First-principles data

Co3Pt13 in Amm2, No. 38, neutral Vac_Co (next to 2 Co and 10 Pt), supercell size: 32 atoms by r²SCAN → density of states within about 0.4 eV of the Fermi level 1.060 states/eV per atom, spin polarisation near the Fermi level -25.42 %, net spin moment of the cell 19.84 μB, largest spin moment on one atom 2.395 μB
SrZnIn2Sn (100) in I4mm, No. 107, thickness t = 9.5 Å by r²SCAN+D3(BJ) → calculated band gap 0.00 eV
Ag2PdSnF8 (110) in P-1, No. 2, thickness t = 3.7 Å by vdW-DF-cx → electron affinity 5.35 eV
double perovskite Sr2CoTeO6, Fe_Co, 1/4 substitution by r²SCAN+rVV10 → net spin moment of the cell 13 μB, largest spin moment on one atom 3.566 μB